Simulation summary

| formula | space group | system | method | remark | result |
|---|---|---|---|---|---|
| NbSSe | - | nanosheet, uniaxial ΔL/L0 = +1.5% along the in-plane direction orthogonal to a shortest lattice vector | GFN1-xTB (tight binding) | - | density of states within about 0.2 eV of the Fermi level 1.536 states/eV per atom; energy relative to the unstrained cell 0.893 meV/atom; uniaxial stress, positive in tension 0.554 N/m |
| BaMn2As2 | No. 139 | - | PBEsol | doubtful | density of states within about 0.2 eV of the Fermi level 0.206 states/eV per atom |
| TaReS2Te2 | P3m1 | -1.5% biaxial strain in the (0001) plane | LDA | - | density of states within about 0.2 eV of the Fermi level 0.911 states/eV per atom |
| IrO2 | - | nanosheet | r2SCAN+rVV10 | - | density of states within about 0.2 eV of the Fermi level 0.840 states/eV per atom |
| CaF2-type CoSi2 | - | - | WC | - | density of states within about 0.2 eV of the Fermi level 0.350 states/eV per atom; mean Fermi velocity 7.370 10⁵ m/s |
| CuSn2 | No. 139 | at the lattice parameters of AgSn2 | RPBE | - | density of states within about 0.2 eV of the Fermi level 0.417 states/eV per atom; mean Fermi velocity 8.404 10⁵ m/s |
| Ta2NbCrN4 | No. 156 | - | PBE | doubtful | density of states within about 0.2 eV of the Fermi level 0.537 states/eV per atom |
| Zr2V3W4Mo | No. 35 | +2% [010] uniaxial strain | LAK | - | density of states within about 0.2 eV of the Fermi level 0.886 states/eV per atom |
| NiRu | No. 123 | - | RPBE | - | density of states within about 0.2 eV of the Fermi level 1.433 states/eV per atom; mean Fermi velocity 3.547 10⁵ m/s |
| NbReTe4 | No. 187 | - | PBE | - | density of states within about 0.2 eV of the Fermi level 0.810 states/eV per atom |
| Hf2CoPt3Si4 | No. 115 | (001) in-plane biaxial strain of +4.5% | LAK | - | density of states within about 0.2 eV of the Fermi level 0.430 states/eV per atom; spin polarisation near the Fermi level -3.63 %; largest spin moment on one atom 1.548 μB |
| Cr3Pt | P63/mmc | - | PBEsol | - | density of states within about 0.2 eV of the Fermi level 1.228 states/eV per atom |
| Cd2HgH6 | No. 71 | - | LDA | - | density of states within about 0.2 eV of the Fermi level 0.156 states/eV per atom |
| Fe2PtNi2 | No. 166 | - | LDA | - | density of states within about 0.2 eV of the Fermi level 0.844 states/eV per atom; spin polarisation near the Fermi level -54.26 %; largest spin moment on one atom 2.650 μB |
| CoNiCu2 | No. 156 | (0001) in-plane biaxial strain of -1.6% | LDA | - | density of states within about 0.2 eV of the Fermi level 0.682 states/eV per atom; spin polarisation near the Fermi level -33.76 %; largest spin moment on one atom 1.532 μB |
| InGa2Bi3 | No. 156 | under biaxial strain of +2.25% in the (10-10) plane, other dimensions fixed | LDA | - | density of states within about 0.2 eV of the Fermi level 0.159 states/eV per atom |